DFT results

(-111) face of bare monoclinic HfO₂, ordered monolayer of the carboxylic acid C13H23F3O2 (R-COOH → RCOO* + H*, R = 12,12,12-trifluorododecyl, H* on a surface anion), 4.58 molecules per nm², 2 per cell; rev-vdW-DF2 (remark: not checked against measurements); energy change per molecule on reaction of the gas with the uncoated surface (negative if energy is released): -2.75 eV; areal reaction energy ΔE/A (uncoated surface and gas as reference, ΔE < 0 favorable): -12.6 eV/nm²
SnO₂(110) (rutile, clean surface), surface O atom (bonded to 2 Sn; level with the surface's top heavy atom; one of 6 alike); HSE06 ΔSCF on r2SCAN+rVV10 geometries (remark: its lab check passed, but had no case like this); O 1s core-electron binding energy (CEBE) relative to vacuum after calibration to a single measured line: 535.42 eV; O 1s chemical shift referenced to the substrate's own O 1s line: -1.59 eV
TiO₂ (anatase, 8 f.u.) with La on 1 of the Ti sites and 1 H in interstitial positions, lowest arrangement found, stress-free, space group P1; r2SCAN+rVV10 (remark: not checked against measurements); fraction of O character at the top of the valence band: 0.96; Ti contribution to the conduction band minimum: 0.96
molybdenum (space group Im-3m), freestanding (100) thin film (t = 1.1 nm), 7 atomic layers, with 10.1 F atoms/nm² adsorbed in an ordered layer on the top face; PBEsol on rescaled r2SCAN geometries; electronic density of states D(EF) per atom of the conducting material: 0.819 states/(eV atom)
cyclo[C(CH₂CH₃)CH₂CH₂CH₂CH](ads) on CoSi₂(111), Si-terminated; detailed balance with unit sticking on r2SCAN+rVV10//rev-vdW-DF2 (remark: the same calculation in rev-vdW-DF2 missed its lab check on binding energies); log10 of the rate constant for desorption in s⁻¹ at 200 °C: 9.4; log10 of the rate constant for desorption in s⁻¹ at 300 °C: 10.6; log10 of the rate constant for desorption in s⁻¹ at 400 °C: 11.4
RhCl(PF₃)₂ on H/Rh(111) at an H precoverage of 12.7 atoms/nm², 1.57 nm² cell; rev-vdW-DF2; minimum Rh(ads)-Rh(surf) bond distance: 2.58 Å; shortest interfacial Cl–Rh bond, adsorbate Cl to surface Rh: 2.40 Å; r(Rh–Cl) within the adsorbate: 2.48 Å; r(Rh–P) within the adsorbate: 2.19 Å; r(F–P) within the adsorbate: 1.58 Å
missing O atom near the interface of amorphous SiO₂ with amorphous InGaZnO₄, 0.3 Å into the amorphous SiO2 from interface 1, total charge 0, reaction: the O vacancy + H2 → 2 H on its cations; r2SCAN meta-GGA (remark: one path at one site in one model; may include a change elsewhere in the stack; only H's modes are counted; not checked against measurements); ZPE correction to the forward barrier (H): -0.058 eV; forward-barrier shift from zero-point motion with deuterium: -0.041 eV; zero-point correction to the reverse barrier with hydrogen: -0.073 eV; zero-point energy correction to the reverse barrier for deuterium: -0.052 eV; ΔZPE of reaction for H: 0.015 eV; ZPE correction to ΔE_rxn with D in place of H: 0.011 eV
gas-phase reaction GeH3(NEt2) → GeH4 + EtN=CHMe; ωB97M(2)//PBE0-D3(BJ) (remark: not checked against measurements); heat of reaction at 298 K (ΔH, negative if exothermic): 65.1 kJ mol⁻¹
O-deficient, Tb-doped monoclinic ZrO₂ (P21/c), 6.25% of cation sites holding Tb and 1.56% of O sites empty for charge neutrality, stress-free, one quasi-random Zr30Tb2O63 cell; HSE06 hybrid DFT (remark: not checked against measurements; 4f levels left out); calculated energy band gap (counting any defect levels): 5.26 eV
Rh₂CsAs₂ (space group I4/mmm), r2SCAN structure; r2SCAN with spin–orbit coupling + Boltzmann transport with a constant mean free path (remark: the same calculation in r2SCAN missed its lab check; so anisotropic that a polycrystal's value can lie far from the mean); apparent carrier density 1/(e·abs(⟨RH⟩)) at 295 K: 0.772 ×10²² cm⁻³; μH/λ at 295 K (mean free path λ in nm): 2.94 cm²/(V s)
crystalline germanium (Fd-3m) with 2.0×10²⁰ cm⁻³ of gallium impurities occupying 0.463% of the lattice sites, periodic array of neutral dopants, at the undoped r2SCAN lattice, no spin-orbit coupling, conduction band edge taken at L; r2SCAN meta-GGA (remark: not checked against measurements); root-mean-square matrix element for hole scattering by dopants, multiplied by the cell volume, at wavevector transfer 0.37 Å⁻¹ and 0.16 eV from the band edge: 68 eV Å³
In_5 cluster on α-cristobalite SiO₂(101) with 4.9 single silanols per nm², unreacted with the surface; rev-vdW-DF2 (remark: the same calculation in r2SCAN+rVV10 missed its lab check; the flat form isn't level); energy of the heaped or upright form less the flat-lying form: -0.06 eV
α-Al2O3 (space group R-3c), interstitial Ar; DD-RSH-CAM (remark: the carriers may be the host's own; a lower state may be missing; the guest may have taken a host atom's site; the host's gap may be too wide; this method missed its lab check); charge-state transition level (+3/+2) referenced to the VBM: 2.68 eV; charge-state transition level (+3/+2) under the CBM: 7.30 eV; charge-state transition level (+2/0) referenced to the VBM: 4.02 eV; charge-state transition level (+2/0) under the CBM: 5.96 eV
layered hexagonal (held flat) ZnO with Mg on 16.7% of the cation sites, clamped to the wurtzite phase's (0001) plane at +1% biaxial strain, one quasi-random Zn40Mg8O48 cell; DFT (PBEsol) (remark: not checked against measurements); unit-cell edge length a: 3.269 Å; lattice constant c: 4.745 Å
thermal atomic layer deposition of RhAl on the Al/Rh-terminated RhAl(110) surface with [RhCl(CO)₂]2 followed by AlI₃ and then H₂, doses: 10 Pa for 2 s then 100 Pa for 10 s then 100 Pa for 10 s, with 5 s purges; a mean-field microkinetic model on optB88-vdW//rev-vdW-DF2 (worse than guessing on published processes) (remark: this model missed its lab check; growth from the precursor alone may be false; the model has no sink for the precursor's carbon, so any that stays limits growth; no sign that the precursor is stable); maximum ALD window temperature in a 50–400 °C scan: 275 °C
reaction Ta((CH3)3CN)(CH3NCH2)(N(CH3)2)2* → Ta((CH3)3CN)(N(CH3)2)2* + CH3NCH2* on Al-terminated Al3Ta(110); r2SCAN+rVV10//rev-vdW-DF2 (remark: the same calculation in rev-vdW-DF2 missed its lab check; the saddle has no imaginary mode on a rigid slab); Ea from the adsorbed reactant: 1.27 eV